Simulation summary

Q: What does DFT-LDA give for cubic Cu₂WTa (Fm-3m)?
A: The density of states within about 0.2 eV of the Fermi level is 1.130 states/eV per atom and the mean Fermi velocity is 2.930 10⁵ m/s.

Task: estimate the WC result for tetragonal Ru₂LaP₂ (I4/mmm).
Answer: density of states within about 0.2 eV of the Fermi level 0.495 states/eV per atom

Task: estimate the r²SCAN result for Ti4Al2CN (P-3m1).
Answer: density of states within about 0.2 eV of the Fermi level 0.442 states/eV per atom

Q: What does DFT-LDA give for hcp cadmium (P6₃/mmc) (at a pressure of 4 GPa)?
A: The density of states within about 0.2 eV of the Fermi level is 0.235 states/eV per atom and the mean Fermi velocity is 12.80 10⁵ m/s.

Q: What does DFT-LDA give for AlTi₂C MAX phase (P6₃/mmc) (biaxially strained by +3% in the (0001) plane)?
A: The density of states within about 0.2 eV of the Fermi level is 0.330 states/eV per atom.

Task: estimate the GGA-PBEsol result for hexagonal MoZrC₂ (P-6m2).
Answer: density of states within about 0.2 eV of the Fermi level 0.196 states/eV per atom, mean Fermi velocity 4.252 10⁵ m/s, Drude plasma energy (mean over directions) 3.172 eV, Drude plasma energy (in the basal plane) 2.671 eV, Drude plasma energy (along c) 3.991 eV and resistivity times mean free path, ρλ (mean over directions) 26.32 10⁻¹⁶ Ω m²

Q: What does GGA-PBE give for silicon-II?
A: The density of states within about 0.2 eV of the Fermi level is 0.343 states/eV per atom and the mean Fermi velocity is 12.90 10⁵ m/s.

Q: What does WC give for TaWSi (P3m1) (on the lattice of TaNbSi)?
A: The density of states within about 0.2 eV of the Fermi level is 0.542 states/eV per atom and the mean Fermi velocity is 5.824 10⁵ m/s.

Task: estimate the GGA-PBEsol result for orthorhombic barium monogermanide (Cmcm) (cell parameters taken from BaSi).
Answer: density of states within about 0.2 eV of the Fermi level 0.372 states/eV per atom, mean Fermi velocity 3.504 10⁵ m/s, Drude plasma energy (mean over directions) 2.171 eV and resistivity times mean free path, ρλ (mean over directions) 44.01 10⁻¹⁶ Ω m²

Q: What does r²SCAN+SOC give for tetragonal diplatinum silicide (at a pressure of 5 GPa)?
A: The density of states within about 0.2 eV of the Fermi level is 0.253 states/eV per atom and the mean Fermi velocity is 9.822 10⁵ m/s.

Task: estimate the DFT-LDA result for Heusler SnNi₂Sc.
Answer: density of states within about 0.2 eV of the Fermi level 0.618 states/eV per atom and mean Fermi velocity 3.802 10⁵ m/s

Task: estimate the GGA-PBE result for cubic Ga₂Au (Fm-3m).
Answer: density of states within about 0.2 eV of the Fermi level 0.309 states/eV per atom, mean Fermi velocity 11.21 10⁵ m/s, Drude plasma energy (mean over directions) 7.657 eV and resistivity times mean free path, ρλ (mean over directions) 10.20 10⁻¹⁶ Ω m²

Q: What does r²SCAN give for tetragonal Ti₃NbN₄ (P4/mmm) (cell parameters taken from HfTi₃N₄)?
A: The density of states within about 0.2 eV of the Fermi level is 0.428 states/eV per atom.

Q: What does GGA-PBEsol give for tetragonal Zn₂SnO₃ (I4/mmm)?
A: The density of states within about 0.2 eV of the Fermi level is 0.129 states/eV per atom.

Q: What does GGA-PBEsol give for tetragonal In₂Cu (I4/mcm) (cell parameters taken from AgIn₂)?
A: The density of states within about 0.2 eV of the Fermi level is 0.404 states/eV per atom, the Drude plasma energy (mean over directions) is 8.299 eV, the Drude plasma energy (in the basal plane) is 8.386 eV, the Drude plasma energy (along c) is 8.121 eV, the resistivity times mean free path, ρλ (mean over directions) is 8.714 10⁻¹⁶ Ω m² and the resistivity times mean free path, ρλ (in the basal plane) is 8.598 10⁻¹⁶ Ω m².

Q: What does r²SCAN give for rhombohedral Ta₂W₃ (R-3m)?
A: The density of states within about 0.2 eV of the Fermi level is 0.393 states/eV per atom, the Drude plasma energy (mean over directions) is 5.874 eV, the Drude plasma energy (in the basal plane) is 6.098 eV, the Drude plasma energy (along c) is 5.399 eV, the resistivity times mean free path, ρλ (mean over directions) is 11.38 10⁻¹⁶ Ω m² and the resistivity times mean free path, ρλ (in the basal plane) is 10.66 10⁻¹⁶ Ω m².

Task: estimate the r²SCAN result for gamma''-Ni₃Nb (I4/mmm).
Answer: density of states within about 0.2 eV of the Fermi level 0.387 states/eV per atom and mean Fermi velocity 4.303 10⁵ m/s

Task: estimate the r²SCAN result for SrRh2P2 (I4/mmm).
Answer: density of states within about 0.2 eV of the Fermi level 0.577 states/eV per atom, Drude plasma energy (mean over directions) 4.377 eV, Drude plasma energy (in the basal plane) 4.522 eV, Drude plasma energy (along c) 4.073 eV, resistivity times mean free path, ρλ (mean over directions) 13.81 10⁻¹⁶ Ω m² and resistivity times mean free path, ρλ (in the basal plane) 12.61 10⁻¹⁶ Ω m²

Q: What does PW91 give for tungsten?
A: The density of states within about 0.2 eV of the Fermi level is 0.455 states/eV per atom and the mean Fermi velocity is 8.269 10⁵ m/s.

Q: What does r²SCAN give for tetragonal ZrTi₂C₃ (I4/mmm)?
A: The density of states within about 0.2 eV of the Fermi level is 0.122 states/eV per atom.

Q: What does GGA-PBEsol give for trigonal Sn₂CuNi (P-3m1) (cell parameters taken from AuCuSn₂)?
A: The density of states within about 0.2 eV of the Fermi level is 0.522 states/eV per atom, the mean Fermi velocity is 7.012 10⁵ m/s, the Drude plasma energy (mean over directions) is 6.191 eV, the Drude plasma energy (in the basal plane) is 6.730 eV, the Drude plasma energy (along c) is 4.940 eV and the resistivity times mean free path, ρλ (mean over directions) is 10.35 10⁻¹⁶ Ω m².

Task: estimate the GGA-PBEsol result for trigonal AlInNSb (P3m1) (remark: doubtful).
Answer: density of states within about 0.2 eV of the Fermi level 0.200 states/eV per atom and mean Fermi velocity 5.103 10⁵ m/s

Q: What does r²SCAN give for tetragonal Cu₂SrP₂ (I4/mmm)?
A: The density of states within about 0.2 eV of the Fermi level is 0.218 states/eV per atom.

Task: estimate the GGA-PBE result for ZrHf2C3 (Immm).
Answer: density of states within about 0.2 eV of the Fermi level 0.143 states/eV per atom